With PBEsol on HSE06 geometries, we obtain for the Lu–Cu complex (Lu(Hf)–Cu(i)) in monoclinic HfO2 [P21/c] (charge +1, spin 1/2, about C1 symmetry, nucleus: Lu with 7 O at 2.14 to 2.32 Å, part of the defect, 2.99 Å from the atom with the most spin) (remark: the isotropic part lacks core polarization) an isotropic hyperfine constant a_iso of lutetium-175 of -9.31 MHz and an anisotropic ¹⁷⁵Lu hyperfine constant b (A∥ = a + 2b) of 0.51 MHz.